DFT results

Sr2AuO3 (space group C2/m, No. 12); r2SCAN with independent particles and HSE06's gap, at long wavelengths; zero-frequency birefringence at the independent-particle level: 0.623; long-wavelength refractive index (IPA): 2.38
AlNb2O6 (space group P42/mnm, No. 136); an independent-particle absorption spectrum (r2SCAN, shifted to HSE06's gap); zero-frequency birefringence at the independent-particle level: 0.580; spread in the absorption edge across light polarizations: 0.01 eV; long-wavelength refractive index (IPA): 2.49; independent-particle electronic dielectric constant: 6.22; photovoltaic efficiency limit for an absorber thickness of 50 nm: 15.7 %; computed offset of the absorption edge above Eg: 0.03 eV
Tl4BaS7 (space group Pmn21, No. 31); an independent-particle absorption spectrum (r2SCAN+rVV10, shifted to HSE06's gap); zero-frequency birefringence at the independent-particle level: 0.443; spread in the absorption edge across light polarizations: 0.47 eV; long-wavelength refractive index (IPA): 2.77; independent-particle electronic dielectric constant: 7.67; photovoltaic efficiency limit for an absorber thickness of 50 nm: 15.0 %; computed offset of the absorption edge above Eg: 0.14 eV
Li6Zn2In4Ga8Se12S5 (space group P-3m1); r2SCAN with independent particles and HSE06's gap, at long wavelengths; zero-frequency birefringence at the independent-particle level: 0.024